Calculated properties

HSE06 predicts that rhombohedral Be3S2Se2Zn in R3m has a computed Eg (direct) of 3.817 eV.